DFT results

HSE06 on r²SCAN geometries predicts that an In atom (bonded to 6 O; 2.50 Å from the defect) at an O vacancy holding two H (charge +2; as one H on metal and a hydroxyl; the missing O was bonded to 2 Ga and 1 Zn; nearest metals Ga at 2.0 Å, Zn at 2.1 Å, Ga at 2.5 Å, Ga at 3.1 Å and In at 3.4 Å) in InGaZnO4 with an amorphous structure (remark: such values missed their lab check, which had only other elements; a learned potential made the glass) has a C_Q(¹¹⁵In) of 130 MHz.